{"compound": "ordered AlP0.2As0.4Sb0.4", "space_group": "Imm2", "method": "r2SCAN meta-GGA", "volume [Å³ per atom]": 24.8}
{"compound": "stannite copper cadmium germanium selenide", "space_group": "I-42m", "system": "-3.6% biaxial strain in the (001) plane", "method": "HSE06 hybrid DFT", "volume [Å³ per atom]": 22.7}
{"compound": "CdSiN2", "space_group": "I-4m2", "method": "LAK", "volume [Å³ per atom]": 20.0}
{"compound": "La2N", "space_group": "P-3m1", "method": "DFT (PBEsol)", "volume [Å³ per atom]": 25.2}
{"compound": "SnCdAgCuSTe3", "space_group": "P1", "method": "N12", "volume [Å³ per atom]": 29.0}
{"compound": "Na2SICl3Br2", "space_group": "Fmm2", "method": "DFT (PBEsol)", "volume [Å³ per atom]": 28.7}
{"compound": "HfTiSe2Te2", "space_group": "P-3m1", "system": "+1.5% uniaxial strain along [11-20]", "method": "r²SCAN+rVV10", "volume [Å³ per atom]": 26.3}
{"compound": "Li3PSe3S", "space_group": "Cm", "method": "HSE06 hybrid DFT", "volume [Å³ per atom]": 22.1}